First-principles data

Compound & Symmetry & Functional & Result \\
\hline
ordered YAs0.75P0.25 & Cmmm, No. 65 & DFT-r2SCAN & nearest neighbours (Y–P) 2.87 Å; nearest neighbours (Y–As) 2.89 Å \\
Br8LiV2 & C2/m, No. 12 & r²SCAN+U+rVV10 & nearest neighbours (V–Br) 2.31 Å; nearest neighbours (Li–Br) 2.71 Å \\
AgI5Li4 & P3m1, No. 156 & r²SCAN+rVV10 & nearest neighbours (Li–I) 2.74 Å; nearest neighbours (Ag–I) 2.81 Å \\
PdAl2 & Fm-3m & DFT-r2SCAN & nearest neighbours (Pd–Al) 2.56 Å \\
Ba2SrZn6 & P6/mmm & DFT-r2SCAN & nearest neighbours (Zn–Zn) 2.60 Å; nearest neighbours (Sr–Zn) 3.44 Å; nearest neighbours (Ba–Zn) 3.49 Å \\
BiSe6Y3 & Cmc21, No. 36 & r²SCAN+rVV10 & nearest neighbours (Bi–Se) 2.74 Å; nearest neighbours (Y–Se) 2.85 Å \\
CNS2V4 & P-3m1, No. 164 & DFT-r2SCAN & nearest neighbours (V–C) 2.06 Å; nearest neighbours (V–N) 2.07 Å; nearest neighbours (V–S) 2.47 Å \\
CaErAgTe3 & P21/m & r²SCAN+rVV10 & nearest neighbours (Ag–Te) 2.78 Å; nearest neighbours (Er–Te) 3.03 Å; nearest neighbours (Ca–Te) 3.21 Å \\
Sc2NiPtBi2 & Pm & DFT-r2SCAN & nearest neighbours (Ni–Bi) 2.67 Å; nearest neighbours (Sc–Ni) 2.70 Å; nearest neighbours (Sc–Pt) 2.74 Å; nearest neighbours (Pt–Bi) 2.77 Å \\
Sr2Mg3Zn2 & C2/m & DFT-r2SCAN & nearest neighbours (Mg–Zn) 2.82 Å; nearest neighbours (Sr–Zn) 3.33 Å \\
F6HfLiRb & P-31c, No. 163 & DFT-r2SCAN & nearest neighbours (Hf–F) 2.00 Å; nearest neighbours (Li–F) 2.04 Å; nearest neighbours (Rb–F) 2.82 Å \\
CaCl9Cs3Pb2 & P-3m1, No. 164 & r²SCAN+rVV10 & nearest neighbours (Ca–Cl) 2.68 Å; nearest neighbours (Pb–Cl) 2.81 Å; nearest neighbours (Cs–Cl) 3.91 Å \\
Mn2O9P2 & Pnma, No. 62 & r²SCAN+U & nearest neighbours (P–O) 1.49 Å; nearest neighbours (Mn–O) 1.84 Å \\
In8Nd4Ni7 & Cmmm, No. 65 & DFT-r2SCAN & nearest neighbours (Ni–Ni) 2.38 Å; nearest neighbours (Ni–In) 2.47 Å; nearest neighbours (Nd–Ni) 2.82 Å \\
AmHKO10P3 & P-1, No. 2 & DFT-r2SCAN & nearest neighbours (H–O) 1.01 Å; nearest neighbours (P–O) 1.49 Å; nearest neighbours (Am–O) 2.37 Å; nearest neighbours (K–O) 2.70 Å \\
CdCl5CoK & C2/c, No. 15 & r²SCAN+U+rVV10 & nearest neighbours (Co–Cl) 2.27 Å; nearest neighbours (Cd–Cl) 2.50 Å; nearest neighbours (K–Cl) 3.06 Å \\